Computed values

Task: estimate the DFT-PBEsol result for Ge at the Si position next to a Si-site vacancy in 4H-SiC (in the most stable geometry along its diffusion pathway) (remark: a rival form or path lies close; the pair may not be bound; the supercell may bias an open shell's anisotropy; not checked against measurements).
Answer: lowest principal elastic dipole moment at charge -2 and E$_{F}$ = E$_{v}$ (positive sign: defect expands the lattice) 3.5 eV, P$_{2}$ (principal elastic dipole components ordered P$_{1}$ ≤ P$_{2}$ ≤ P$_{3}$, positive = expansive), q = -2, E$_{F}$ = E$_{VBM}$ 4.7 eV and largest elastic dipole eigenvalue at charge -2, Fermi energy at the valence-band maximum (positive if the lattice expands) 15.9 eV

Task: estimate the DFT-r2SCAN result for Ga at a substitutional site next to an interstitial Na atom in Si-I (most favourable atomic arrangement for each defect charge).
Answer: lowest principal elastic dipole moment at charge 0 (positive sign: defect expands the lattice) 10.1 eV, intermediate eigenvalue of the elastic dipole tensor in charge state 0 (positive for lattice expansion) 10.1 eV and elastic dipole tensor, max. principal value (q = 0, > 0 for expansion) 10.4 eV

Task: estimate the DFT-r2SCAN result for Li at the Al position next to a N-site vacancy in wurtzite AlN (P6$_{3}$mc, hexagonal) (most favourable atomic arrangement for each defect charge) (remark: not checked against measurements).
Answer: lowest principal elastic dipole moment at charge -1 and E$_{F}$ = E$_{v}$ (positive sign: defect expands the lattice) -6.8 eV, P$_{2}$ (principal elastic dipole components ordered P$_{1}$ ≤ P$_{2}$ ≤ P$_{3}$, positive = expansive), q = -1, E$_{F}$ = E$_{VBM}$ 4.0 eV and largest elastic dipole eigenvalue at charge -1, Fermi energy at the valence-band maximum (positive if the lattice expands) 6.6 eV

Task: estimate the DFT-r2SCAN result for Re at the Hf position in monoclinic HfO$_{2}$ (P2$_{1}$/c, monoclinic) (most favourable atomic arrangement for each defect charge) (remark: the supercell may bias an open shell's anisotropy; not checked against measurements).
Answer: lowest principal elastic dipole moment at charge -1 and E$_{F}$ = E$_{v}$ (positive sign: defect expands the lattice) -4.5 eV, P$_{2}$ (principal elastic dipole components ordered P$_{1}$ ≤ P$_{2}$ ≤ P$_{3}$, positive = expansive), q = -1, E$_{F}$ = E$_{VBM}$ 2.5 eV and largest elastic dipole eigenvalue at charge -1, Fermi energy at the valence-band maximum (positive if the lattice expands) 6.0 eV

Q: What does DFT-r2SCAN give for F at the O position next to Si at the Zr position in baddeleyite (ZrO$_{2}$) (most favourable atomic arrangement for each defect charge) (remark: not checked against measurements)?
A: The lowest principal elastic dipole moment at charge -1 and E$_{F}$ = E$_{v}$ (positive sign: defect expands the lattice) is 4.2 eV, the P$_{2}$ (principal elastic dipole components ordered P$_{1}$ ≤ P$_{2}$ ≤ P$_{3}$, positive = expansive), q = -1, E$_{F}$ = E$_{VBM}$ is 9.1 eV and the largest elastic dipole eigenvalue at charge -1, Fermi energy at the valence-band maximum (positive if the lattice expands) is 13.3 eV.

Task: estimate the DFT-r2SCAN result for B at the Ga position next to Li at the Ga position in alpha-GaN (most favourable atomic arrangement for each defect charge) (remark: not checked against measurements).
Answer: lowest principal elastic dipole moment at charge -2 and E$_{F}$ = E$_{v}$ (positive sign: defect expands the lattice) -17.6 eV, P$_{2}$ (principal elastic dipole components ordered P$_{1}$ ≤ P$_{2}$ ≤ P$_{3}$, positive = expansive), q = -2, E$_{F}$ = E$_{VBM}$ -13.5 eV and largest elastic dipole eigenvalue at charge -2, Fermi energy at the valence-band maximum (positive if the lattice expands) -11.7 eV

Q: What does DFT-r2SCAN give for C on O's site next to interstitial H in alpha-Al2O3 (R-3c) (in its lowest form at each charge) (remark: the supercell may bias an open shell's anisotropy; not checked against measurements)?
A: The lowest principal elastic dipole moment at charge 0 (positive sign: defect expands the lattice) is 5.3 eV, the intermediate eigenvalue of the elastic dipole tensor in charge state 0 (positive for lattice expansion) is 6.4 eV and the elastic dipole tensor, max. principal value (q = 0, > 0 for expansion) is 19.0 eV.

Task: estimate the DFT-HSE06 result for an interstitial Na atom in wurtzite ZnO (in the most stable geometry along its diffusion pathway) (remark: a rival form or path lies close; not checked against measurements).
Answer: lowest principal elastic dipole moment at charge +1 and E$_{F}$ = E$_{v}$ (positive sign: defect expands the lattice) 7.0 eV, P$_{2}$ (principal elastic dipole components ordered P$_{1}$ ≤ P$_{2}$ ≤ P$_{3}$, positive = expansive), q = +1, E$_{F}$ = E$_{VBM}$ 11.0 eV and largest elastic dipole eigenvalue at charge +1, Fermi energy at the valence-band maximum (positive if the lattice expands) 11.0 eV

Task: estimate the DFT-r2SCAN result for Ge at the Ga position in β-Ga$_{2}$O$_{3}$ (most favourable atomic arrangement for each defect charge) (remark: not checked against measurements).
Answer: lowest principal elastic dipole moment at charge +1 and E$_{F}$ = E$_{v}$ (positive sign: defect expands the lattice) -1.8 eV, P$_{2}$ (principal elastic dipole components ordered P$_{1}$ ≤ P$_{2}$ ≤ P$_{3}$, positive = expansive), q = +1, E$_{F}$ = E$_{VBM}$ -1.0 eV and largest elastic dipole eigenvalue at charge +1, Fermi energy at the valence-band maximum (positive if the lattice expands) -0.5 eV

Q: What does DFT-HSE06 give for interstitial O next to interstitial O in InGaZnO4 (P2/m) (with its cations ordered, in its lowest form at each charge) (remark: the pair may not be bound; not checked against measurements)?
A: The lowest principal elastic dipole moment at charge 0 (positive sign: defect expands the lattice) is 16.4 eV, the intermediate eigenvalue of the elastic dipole tensor in charge state 0 (positive for lattice expansion) is 20.5 eV and the elastic dipole tensor, max. principal value (q = 0, > 0 for expansion) is 29.4 eV.

Q: What does DFT-r2SCAN give for an interstitial Ag atom in β-Si$_{3}$N$_{4}$ (most favourable atomic arrangement for each defect charge) (remark: not checked against measurements)?
A: The lowest principal elastic dipole moment at charge +1 and E$_{F}$ = E$_{v}$ (positive sign: defect expands the lattice) is 1.7 eV, the P$_{2}$ (principal elastic dipole components ordered P$_{1}$ ≤ P$_{2}$ ≤ P$_{3}$, positive = expansive), q = +1, E$_{F}$ = E$_{VBM}$ is 8.8 eV and the largest elastic dipole eigenvalue at charge +1, Fermi energy at the valence-band maximum (positive if the lattice expands) is 8.8 eV.

Task: estimate the DD-r2SCAN result for an interstitial Fe atom in low quartz (SiO$_{2}$) (most favourable atomic arrangement for each defect charge) (remark: the supercell may bias an open shell's anisotropy; not checked against measurements).
Answer: lowest principal elastic dipole moment at charge +1 and E$_{F}$ = E$_{v}$ (positive sign: defect expands the lattice) 1.5 eV, P$_{2}$ (principal elastic dipole components ordered P$_{1}$ ≤ P$_{2}$ ≤ P$_{3}$, positive = expansive), q = +1, E$_{F}$ = E$_{VBM}$ 1.7 eV and largest elastic dipole eigenvalue at charge +1, Fermi energy at the valence-band maximum (positive if the lattice expands) 5.0 eV

Task: estimate the DD-r2SCAN result for P at the Ge position next to an interstitial H atom in zinc-blende SiGe (F$\bar{4}$3m, cubic) (ordered alloy, ground-state structure in each charge state) (remark: not checked against measurements).
Answer: lowest principal elastic dipole moment at charge 0 (positive sign: defect expands the lattice) -1.5 eV, intermediate eigenvalue of the elastic dipole tensor in charge state 0 (positive for lattice expansion) -1.5 eV and elastic dipole tensor, max. principal value (q = 0, > 0 for expansion) 3.0 eV